Simulation summary

We ran DD-RSH-CAM on arsenic replacing magnesium (AsMg) in Mg3CdTe4 (P-43m) (an ordered alloy) and found that its d_min(As–Mg), q = -3 is 2.56 Å and its displacement of As from the lattice site in charge state -3 is 2.14 Å.